Crystal; Symmetry; System; Functional; Remark; Defect formation energy [eV]
orthorhombic TiRu2NbO8; Cmm2; neutral niobium-on-ruthenium antisite defect (site 1 of 2), 24-atom cell, from the pure elements; PBEsol; -; -5.09
Mg2ZnO3; C2/m; neutral Zn vacancy, 36-atom cell, from the pure elements; MACE-MPA-0 (machine-learned potential); -; 3.11
tetragonal SnGeO2; P4/nmm; neutral lithium at an interstitial site, 32-atom cell, from the pure elements; rVV10; doubtful; 0.55
monoclinic Al3AsSb2; Cm; neutral aluminum-on-arsenic antisite defect, 30-atom cell, from the pure elements; MACE-MPA-0 (machine-learned potential); -; 2.21
NbMo2SnS8; P-6m2; neutral S-on-Mo antisite, 36-atom cell, from the pure elements; PBE; doubtful: it includes the strain energy of another functional's geometry; 5.90
monoclinic InAl3NAs3; Cm; neutral arsenic vacancy (site 1 of 2), 32-atom cell, from the pure elements; PET-OMat-S (machine-learned potential); -; 2.22
monoclinic IrPtSi2; P2_1/m; neutral silicon-on-iridium antisite defect, 32-atom cell, from the pure elements; PET-OMat-S (machine-learned potential); -; 2.82
triclinic CdHgSe2; P1; neutral oxygen at an interstitial site, 24-atom cell, from the pure elements; PBE; doubtful: it includes the strain energy of another functional's geometry; 0.56
rhombohedral Lu2IrAgBi2; R3m; neutral bismuth vacancy (4-fold site), 24-atom cell, from the pure elements; PBE; -; 2.80
trigonal TaSnSe4; P-3m1; neutral tin vacancy, 24-atom cell, from the pure elements; PBE+D3(BJ); -; 3.59
TiNbSi4; Amm2; neutral Ti-on-Si antisite (site 3 of 4), 30-atom cell, from the pure elements; PBE; -; 0.52
hexagonal MoSiC2; P6_3mc; neutral carbon vacancy (next to 3 Mo and 1 Si), 32-atom cell, from the pure elements; MACE-MPA-0 (machine-learned potential); -; 0.42
orthorhombic Mg3HgO4; Cmmm; neutral mercury vacancy, 32-atom cell, from the pure elements; PBE; doubtful; 0.97
monoclinic SnGe4SeTe4; Cm; neutral tin-on-germanium antisite defect (site 2 of 4), 30-atom cell, from the pure elements; r2SCAN+rVV10; -; -0.37
rock-salt SrS; Fm-3m; neutral Sr vacancy, 32-atom cell, S-rich; PBE; -; 2.94
BiSb3Te6; -; neutral tellurium vacancy (site 6 of 6) in a sheet, 20-atom cell, from the pure elements; PET-OMat-S (machine-learned potential); -; 1.34